Simulation summary

Formula & Symmetry & Case & Functional & Result \\
\hline
MoVC$_{2}$(10$\bar{1}$0) slab & #164 & 7.4 Å slab & hybrid DFT (HSE06) & work function Φ 4.58 eV \\
TaIr5 & Cmmm & neutral Ir-on-Ta antisite, 36-atom cell & N12 & near-Fermi-level density of states (DOS, window half-width ≈ 0.4 eV) 0.816 states/eV per atom \\